Simulation summary

crystal & space group & system & theory & remark & result \\
\hline
monoclinic cobalt diarsenide & #14 & sheared by +3% between the [010] and [001] axes & MACE-MPA-0 (machine-learned potential) & - & E$_{strain}$ 5.005 meV per atom; shearing stress 3.391 GPa \\
SnGe3O8 & C2/m & +1% biaxial strain in the (001) plane & PBE & - & E$_{strain}$ 1.963 meV per atom; mean in-plane stress σ$_∥$ (positive = tensile) 3.226 GPa \\
orthorhombic MgHf$_2$O$_5$ (magnesium hafnium oxide) & #63 & -2.4% uniaxial deformation along [010] & PBEsol & - & E$_{strain}$ 4.963 meV per atom; uniaxial normal stress (compression negative) -4.865 GPa \\
monoclinic HfTi$_3$VN$_5$ (hafnium titanium vanadium nitride) & #8 & +2% (100) biaxial strain & r²SCAN & doubtful & E$_{strain}$ 12.65 meV per atom \\